First-principles data

* Mo1 Pt2 [Immm]: PET-MAD-S 1.6 (machine-learned potential) heat of formation -0.38 eV per atom
* HfZrIn6 [I4mm], 1 + 1 superlattice: PET-OMat-S (machine-learned potential) modulus of rigidity (Hill average) 32.09 GPa, Hill-averaged Young's modulus 84.25 GPa, ω_max(Γ) of the simulation cell 162.7 cm⁻¹, Poisson's ratio from the Hill-averaged bulk and shear moduli 0.313, polycrystalline P-wave velocity 3.685 km/s, polycrystalline transverse sound velocity 1.923 km/s